Calculated properties

Calculations on C5H3I2N (Fmm2, #42) (at 3 GPa) with HSE06+D3 yield a longest I bond length in the first coordination shell of 2.086 Å and a relative volume variation of -18.47 %.
With r2SCAN+D3(BJ), we obtain for Zr2I4BrCl (Pm, #6) (at 6 GPa) a longest I bond length in the first coordination shell of 2.851 Å and a relative volume variation of -20.73 %.
Calculations on Cr2Se2ClI (Pmm2, #25) (ε_biax = +3% in the (001) plane) with r2SCAN+rVV10 yield a longest I bond length in the first coordination shell of 2.701 Å and a relative change in the (001) interplanar spacing of -2.961 %.
With HSE06+D3, we obtain for IF5 (Cmc21, #36) a longest I bond length in the first coordination shell of 1.912 Å.
With HSE06 hybrid DFT, we obtain for Rb2TeBr2Cl2I2 (C2/m) (-3% uniaxial strain along [010]) a longest I bond length in the first coordination shell of 2.924 Å and a mean transverse normal strain of 1.237 %.
Calculations on ICl3 (P-1, #2) with HSE06+D3 yield a longest I bond length in the first coordination shell of 2.355 Å.
With HSE06+D3, we obtain for ScOI (C2/m, #12) (ε_biax = -2% in the (100) plane) a longest I bond length in the first coordination shell of 4.370 Å and a relative change in the (100) interplanar spacing of 1.038 %.
Calculations on Bi2InS4I (C2/m, #12) (ε_biax = +3% in the (001) plane) with r2SCAN meta-GGA yield a longest I bond length in the first coordination shell of 4.380 Å and a relative change in the (001) interplanar spacing of -1.642 %.